clean (100) surface of copper, N atom (bonded to 2 C and Si, and to Cu of the surface; one of 2 alike) of intact adsorbed SiMe2(NMe2)2, coverage 0.99 per nm²
functional: r²SCAN on r²SCAN+rVV10 geometries
remark: the hole is probably overscreened in this small cell
Bader charge of N (with the core hole, counting its charge): -1.31 e
adsorbate's gain of Bader electrons with the core hole (which overstates the charge transfer): 0.40

bare β-Si3N4(0001), N atom (bonded to 2 H and N) of intact adsorbed N2H4, coverage 0.67 per nm²
functional: r²SCAN on r²SCAN+rVV10 geometries
remark: the surface is metastable, as it has a lower form
Bader charge of N (ground state): -0.77 e
Bader charge of N (with the core hole, counting its charge): -0.88 e
adsorbate's gain of Bader electrons with the core hole (which overstates the charge transfer): 0.21

amorphous HfO2 with 6.7 F per nm², N atom (bonded to 2 C and Hf, and to Hf of the surface; one of 2 alike) of intact adsorbed Hf(NMe2)4, coverage 0.84 per nm²
functional: r²SCAN on r²SCAN+rVV10 geometries
remark: one small patch, and a learned potential made the glass; the surface is metastable, as it has a lower form
Bader charge of N (ground state): -1.30 e
Bader charge of N (with the core hole, counting its charge): -1.21 e
adsorbate's gain of Bader electrons with the core hole (which overstates the charge transfer): 0.17
range of the initial-state N 1s shifts over the like atoms (highest less lowest): 0.08 eV

bare anatase TiO2(101), N atom (bonded to N and C) of intact adsorbed benzotriazole, coverage 0.86 per nm²
functional: r²SCAN on r²SCAN+rVV10 geometries
Bader charge of N (ground state): -0.57 e
Bader charge of N (with the core hole, counting its charge): -0.71 e
adsorbate's gain of Bader electrons with the core hole (which overstates the charge transfer): 0.12